Calculated properties

r2SCAN shifted to the HSE06 gap run on Sr2SiS4 (P21/m) finished: b-axis refractive index at 589 nm = 2.18, n(589 nm) nearly ⊥ bc = 2.19, principal refractive index at 589 nm (axis inclined 7° to c) = 2.22
r2SCAN+rVV10 shifted to the HSE06 gap run on CsPdPS4 (I4/mcm, no. 140) finished: ordinary refractive index at 589 nm = 1.95, refractive index n in the crystallographic c direction at λ = 589 nm = 2.46
r2SCAN shifted to the HSE06 gap run on Ag2Cr2PS6 (C2/m, no. 12) finished: refractive index at 589 nm in a direction 35° from the a axis = 3.27, principal refractive index at 589 nm (axis inclined 35° to c) = 3.27, b-axis refractive index at 589 nm = 4.03
r2SCAN+U shifted to the HSE06 gap run on Mn2Ti3Nb(PO4)6 (R3) finished: ordinary refractive index at 589 nm = 1.78, refractive index n in the crystallographic c direction at λ = 589 nm = 1.57
r2SCAN shifted to the HSE06 gap run on ZnScAlS4 (Imma) finished: refractive index along the a axis at 589 nm = 2.65, b-axis refractive index at 589 nm = 2.63, refractive index n in the crystallographic c direction at λ = 589 nm = 2.59
r2SCAN shifted to the HSE06 gap run on NaAgF3 (P21/c, no. 14) finished: n (λ = 589 nm, E nearly ⊥ ab) = 1.68, refractive index at 589 nm in a direction 7° from the a axis = 2.29, b-axis refractive index at 589 nm = 2.32
r2SCAN shifted to the HSE06 gap run on Na6CuF8 (I4/mmm, no. 139) finished: ordinary refractive index at 589 nm = 1.34, refractive index n in the crystallographic c direction at λ = 589 nm = 1.33
r2SCAN shifted to the HSE06 gap run on PbLuCuSe3 (Cmcm, no. 63) finished: refractive index along the a axis at 589 nm = 3.72, b-axis refractive index at 589 nm = 3.49, refractive index n in the crystallographic c direction at λ = 589 nm = 3.50
r2SCAN shifted to the HSE06 gap run on NaGd2OsO6 (P21/c, no. 14) finished: n (λ = 589 nm, E nearly ⊥ ab) = 2.21, refractive index at 589 nm in a direction 8° from the a axis = 2.24, b-axis refractive index at 589 nm = 2.26
r2SCAN+U shifted to the HSE06 gap run on MgFeP2O7 (P-1) finished: n (λ = 589 nm, E nearly ⊥ ab) = 1.65, n (λ = 589 nm, E at 35° to b) = 1.68, refractive index at 589 nm in a direction 24° from the a axis = 1.69
r2SCAN+rVV10 shifted to the HSE06 gap run on TaBr5 (tantalum(V) bromide) (C2/m, no. 12) finished: b-axis refractive index at 589 nm = 2.32, refractive index at 589 nm in a direction 38° from the a axis = 2.47, principal refractive index at 589 nm (axis inclined 38° to c) = 2.51
r2SCAN+rVV10 shifted to the HSE06 gap run on BeB2H6 (Ibam, no. 72) finished: refractive index along the a axis at 589 nm = 1.64, b-axis refractive index at 589 nm = 1.69, refractive index n in the crystallographic c direction at λ = 589 nm = 1.79